Computed values

[DFT (PBEsol)] B2 AlRu (Pm-3m), (001)-plane biaxial strain: +2%: density of states within about 0.2 eV of the Fermi energy = 0.801 states/eV per atom, average Fermi velocity = 5.489 10⁵ m/s, strain energy = 10.21 meV per atom, mean biaxial stress (tension positive) = 6.315 GPa
[DFT (PBEsol)] monoclinic Ru4HfCaGe4 (C2/m), +2.4% shear, axes [001] and [010]: density of states within about 0.2 eV of the Fermi energy = 0.539 states/eV per atom
[DFT (PBEsol)] PbGeCTe, 2D sheet, -1% in-plane biaxial strain (remark: doubtful): density of states within about 0.2 eV of the Fermi energy = 0.217 states/eV per atom
[DFT (PBEsol)] rhombohedral GaInPSb (R3m), uniaxial strain ε = +3% along [11-20]: density of states within about 0.2 eV of the Fermi energy = 0.144 states/eV per atom, strain energy = 3.664 meV per atom, axial stress under uniaxial loading (tensile positive) = 1.567 GPa
[DFT (PBEsol)] tetragonal Co2Cu2Ru (I4/mmm): density of states within about 0.2 eV of the Fermi energy = 0.993 states/eV per atom, electron spin polarization in an energy window around E_F = -33.83 %, maximum site-projected spin moment = 1.522 Bohr magnetons
[DFT-LDA] orthorhombic NbCrS4 (Cmmm), (001)-plane biaxial strain: -0.75%: density of states within about 0.2 eV of the Fermi energy = 0.552 states/eV per atom, electron spin polarization in an energy window around E_F = 16.15 %, maximum site-projected spin moment = 2.125 Bohr magnetons
[DFT (PBE)] HfTiSi4 (F222), +2% uniaxial strain along [001]: density of states within about 0.2 eV of the Fermi energy = 0.358 states/eV per atom, strain energy = 6.625 meV per atom, axial stress under uniaxial loading (tensile positive) = 6.760 GPa
[DFT-LDA] tetragonal CoBiS3 (P4mm): density of states within about 0.2 eV of the Fermi energy = 0.769 states/eV per atom
[DFT (PBEsol)] monoclinic Re2TiTa (P2/m): density of states within about 0.2 eV of the Fermi energy = 0.518 states/eV per atom
[DFT (PBEsol)] Sb (Pm-3m) (remark: doubtful): density of states within about 0.2 eV of the Fermi energy = 0.498 states/eV per atom
[r2SCAN meta-GGA] trigonal NbTaN2 (P3m1): density of states within about 0.2 eV of the Fermi energy = 0.224 states/eV per atom, average Fermi velocity = 3.326 10⁵ m/s
[r²SCAN+rVV10] cubic VNdO3 (Pm-3m), at p = 6 GPa: density of states within about 0.2 eV of the Fermi energy = 1.387 states/eV per atom, electron spin polarization in an energy window around E_F = 98.65 %, maximum site-projected spin moment = 3.087 Bohr magnetons